InPt₂U₂(1 0 0) surface [P4/mbm], 11.5 Å film / DFT-r2SCAN (remark: not the ground state) / N(E) within ~0.2 eV of E_F 1.046 states/eV per atom / spin polarisation near the Fermi level 51.48 % / maximum site-projected spin moment 2.760 μB
Al₂PdLa₂(0 0 1) surface [C2/m], 9.2 Å film / OFR2 / N(E) within ~0.2 eV of E_F 1.059 states/eV per atom
GaInAu₃Sb, (100) thin film, about 8 Å thick (on the ordered crystal's own axes), with Pb for the outermost In / DFT-PBEsol / N(E) within ~0.2 eV of E_F 0.366 states/eV per atom
Zr₃CAs(1 1 0) surface [Cmcm], 6.6 Å film / DFT-HSE06 / N(E) within ~0.2 eV of E_F 0.463 states/eV per atom
CoNiCuAl2 [P3m1], (11-20) surface, 3.9 Å film / vdW-DF2 / N(E) within ~0.2 eV of E_F 0.812 states/eV per atom
ZnFe₅(0 1 0) surface [Cmmm], 17.8 Å film / MS-PBEl / N(E) within ~0.2 eV of E_F 0.727 states/eV per atom / spin polarisation near the Fermi level -20.07 % / maximum site-projected spin moment 2.856 μB
Pt4Pd3 [Immm], (100) surface, 6.9 Å film / r2SCAN+SOC / N(E) within ~0.2 eV of E_F 1.553 states/eV per atom
1T-titanium(IV) sulfide, 2D form, 2 layers / DFT (LDA) / N(E) within ~0.2 eV of E_F 0.166 states/eV per atom
Zr5Rh4Cu [P4/mmm], (110) surface, 7.0 Å film / AM05 / N(E) within ~0.2 eV of E_F 0.758 states/eV per atom
InCuSc(101̄0) surface [P6̄2m], 6.3 Å film / r2SCAN+SOC / N(E) within ~0.2 eV of E_F 0.827 states/eV per atom
Pd5Se [C2/m], (010) surface, 10.8 Å film / DFT (LDA) / N(E) within ~0.2 eV of E_F 0.920 states/eV per atom
CrFe5Ni6 [C2/m], (100) surface, 18.2 Å film / BEEF-vdW (remark: doubtful) / N(E) within ~0.2 eV of E_F 0.851 states/eV per atom / spin polarisation near the Fermi level -34.81 % / maximum site-projected spin moment 2.727 μB
Ru₅Mo₂ [R3̄m] / DFT-PBEsol / N(E) within ~0.2 eV of E_F 1.143 states/eV per atom
Ru₃Ti₅(1 1 0) surface [P4/mmm], 4.3 Å film / HISS / N(E) within ~0.2 eV of E_F 0.735 states/eV per atom
MgYPt2, (110) film, about 7 Å thick, with Cd for the outermost Mg / DFT-HSE06 / N(E) within ~0.2 eV of E_F 0.218 states/eV per atom
LaC₈(101̄1) surface [P6/mmm], 9.5 Å film / DFT (LDA) / N(E) within ~0.2 eV of E_F 0.261 states/eV per atom